[DFT-r2SCAN] intermetallic Mo₆₃Rh₉Al₈ (P4/mmm): site magnetic moment (max.) = 1.29 μ_B, Fermi-level spin polarization magnitude = 5 %